Simulation summary

Al2Cr3TaC2 (P3m1, no. 156) was studied in HSE06, where its calculated band gap equals 0.00 eV. Within PBEsol, HgAuS (Cmcm, no. 63) is found to have a formation energy of 0.07 eV per atom. Within PBEsol, GePbC (I-4m2) is found to have a formation energy of 0.91 eV per atom. PtLaSbO6 (P-31c, no. 163) was studied in PBEsol, where its mean electron effective mass equals 2.68 electron masses.